HSE06 gives the (001) face of Rb2Te5 (C2/m) (15.3-Å-thick slab) a calculated E_gap of 0.9 eV.

r²SCAN gives the (11-20) face of Ga4NP2As (P3m1) (9.3-Å-thick slab) an average nearest-neighbor distance of 2.175 Å, a slab thickness d between the centres of the outermost atoms of 8.569 Å and a shortest interatomic distance d_min of 1.844 Å.

r2SCAN-L gives In2RhIr (Fm-3m) a DOS near E_F (about ±0.2 eV) of 0.570 states/eV per atom and a mean magnitude of the group velocity on the Fermi surface of 3.982 10⁵ m/s.

PET-OMat-S (machine-learned potential) predicts that Sn2Au2CuAg (Immm) has a bulk modulus B_0 of 83 GPa.

HSE06 predicts that BiLi12Sb3 (Imm2) (remark: doubtful: it includes the strain energy of another functional's geometry) has a ΔE_f of -0.7 eV per atom.

r2SCAN+D3(BJ)-ATM gives the neutral Ga vacancy (V_Ga) (site 2 of 3) in Ga3In3P2As4 (P3m1) (48-atom supercell, elemental reference states) (remark: doubtful) a defect formation enthalpy ΔH_f of 3.5 eV.

PET-MAD-S 1.6 (machine-learned potential) predicts that Al4InP3As2 (Imm2) has a bulk modulus B_0 of 71 GPa.

PBEsol gives Ta4VB6 (P2/m) a volume per atom of 10 Å^3/atom.

r²SCAN gives a neutral Cu interstitial (Cu_i) in AlCuMg14 (P-6m2) (48 atoms/cell) (remark: doubtful) a DOS near E_F (about ±0.4 eV) of 0.323 states/eV per atom.

r²SCAN gives the neutral Ga vacancy (V_Ga) in GaTi3C (Cmmm) (30-atom supercell, elemental reference states) a defect formation enthalpy ΔH_f of 3.6 eV.

r2SCAN+rVV10 predicts that the (110) face of ordered PbS0.5Se0.5 (I41/amd) (8.5-Å-thick slab) has an E_surf of 0.4 J/m2.

r²SCAN gives Hg2Cd2S3Se (Pm) a volume per atom of 27 Å^3/atom.